Calculated properties

With r2SCAN meta-GGA, we obtain for AuTaN₂ (R3̄m, No. 166) an electron effective mass of 0.32 electron masses. With DFT (PBE), we obtain for Ba₃ZrTi₂O₉ (Pmm2, No. 25) (+3.6% biaxial strain in the (001) plane, other dimensions held) an electron effective mass of 0.84 electron masses. With vdW-DF-cx, we obtain for TaVNb₂O₁₀ (Cm, No. 8) (at 2.5 GPa) (remark: doubtful: the cells may differ in a second way, such as a distortion that only some of them made, so their differences needn't come from the stated change) an electron effective mass of 0.66 electron masses. Calculations on ilmenite-type lithium tantalate with GLLB-SC (remark: doubtful) yield an electron effective mass of 3.25 electron masses. With PBE+D3, we obtain for CaCd₂P₂ (P3̄m1, No. 164) an electron effective mass of 0.11 electron masses. Calculations on NaLiB₂O₄ (I4̄, No. 82) with SCAN yield an electron effective mass of 0.64 electron masses. With DFT (PBEsol), we obtain for Sc₃Al₂InN₆ (Pmm2, No. 25) an electron effective mass of 0.41 electron masses. Calculations on Ge₂SeTe (R3̄m, No. 166) with DFT (PBE) (remark: doubtful: the gap is so narrow that the bands may be inverted) yield an electron effective mass of 0.11 electron masses. With r2SCAN meta-GGA, we obtain for Y₂ScInN₄ (P2/m, No. 10) (-2.4% biaxial strain in the (001) plane, other dimensions held) an electron effective mass of 0.30 electron masses. Calculations on NaCl-type rubidium bromide (-1.5% biaxial strain in the (110) plane) with r2SCAN meta-GGA yield an electron effective mass of 0.38 electron masses. Calculations on InGaS₂ (P6̄m2, No. 187) with r2SCAN+rVV10 yield an electron effective mass of 0.19 electron masses. Calculations on Pb₅HgS₃Te₃ (P3m1, No. 156) with MS2 (remark: doubtful: the gap is so narrow that the bands may be inverted) yield an electron effective mass of 0.15 electron masses. Calculations on GeZrO₃ (Pnma, No. 62) with DFT (PBEsol) yield an electron effective mass of 1.30 electron masses. With DFT-LDA, we obtain for B2NP (P-6m2) an electron effective mass of 0.28 electron masses. Calculations on an atomically thin sheet of Mo₂SeS₃ with GFN1-xTB (tight binding) yield an electron effective mass of 0.55 electron masses. With r2SCAN meta-GGA, we obtain for an atomically thin sheet of gallium telluride (-0.75% biaxial strain in its plane) an electron effective mass of 0.27 electron masses. Calculations on NaLaZr₂O₆ (Pmma, No. 51) with DFT (PBE) (remark: doubtful) yield an electron effective mass of 0.79 electron masses. With DFT (PBE), we obtain for an atomically thin sheet of HfSSe (+0.8% uniaxial strain along a shortest lattice vector) (remark: doubtful) an electron effective mass of 0.36 electron masses. Calculations on demicheleite-(Br) (bismuth sulfobromide) (+2.25% uniaxial strain along [010], other dimensions held) with r2SCAN+D3(BJ) yield an electron effective mass of 0.43 electron masses. Calculations on SnGe₄C (P2₁, No. 4) with DFT (PBEsol) yield an electron effective mass of 0.07 electron masses. With PBE+D3(BJ), we obtain for TaVMo₂O₁₁ (R3m, No. 160) an electron effective mass of 0.82 electron masses. Calculations on In7AlN8 (Cm) with r2SCAN meta-GGA yield an electron effective mass of 0.06 electron masses. With RPBE, we obtain for SiSe2 (Ibam) (on the lattice of SiS2) an electron effective mass of 0.47 electron masses. Calculations on GaB₅N₆ (P6̄2m, No. 189) (-0.8% biaxial strain in the (11-20) plane) with GFN1-xTB (tight binding) (remark: doubtful: it relaxed to a cell whose proportions differ from the given one's by over 8%) yield an electron effective mass of 1.23 electron masses. With DFT-LDA, we obtain for hexagonal InGaO₃ (P6₃/mmc, No. 194) an electron effective mass of 0.19 electron masses. With PBE+U, we obtain for an atomically thin sheet of CdMnCl₄ (-2% uniaxial strain in its plane, at right angles to a shortest lattice vector) an electron effective mass of 0.47 electron masses. Calculations on MgZnSi2O6 (R3) with DFT (PBEsol) yield an electron effective mass of 0.38 electron masses. With mBJ, we obtain for KLi6BiO6 (R-3m) an electron effective mass of 0.68 electron masses. Calculations on Sc₂GaAlO₆ (R3, No. 146) with DFT (PBEsol) yield an electron effective mass of 0.63 electron masses. With DFT-LDA, we obtain for Ge₃Cl₈ (P2₁/c, No. 14) (+1.6% uniaxial strain along [010], other dimensions held) (remark: doubtful) an electron effective mass of 1.46 electron masses. Calculations on RbLiMgF₄ (P4/mmm, No. 123) (at 8 GPa) with DFT-LDA yield an electron effective mass of 0.56 electron masses. Calculations on SrAl₂ZrO₆ (P4/mmm, No. 123) with DFT (PBEsol) yield an electron effective mass of 0.60 electron masses.